formula  system  method  remark  Hf 4f7/2 XPS peak position on a binding-energy scale zeroed at the adsorbate-free surface's vacuum level and calibrated with one measured line [eV]
hydroxylated monoclinic HfO2(-111), with 2.3 terminal OH and 2.3 bridging OH per nm²  surface Hf atom (bonded to 6 O, and to Cl of the adsorbate; 1.8 Å below the adsorbate-free surface's top heavy atom; one of 2 alike) beside intact adsorbed Si(nPr)Cl3, coverage 0.76 per nm²  r2SCAN ΔSCF on r2SCAN+rVV10 geometries  its lab check passed, but had no case like this; its calibration, in a metal, may not carry over; at best metastable, as a reacted form is lower; less sure for a transition metal in a compound  21.39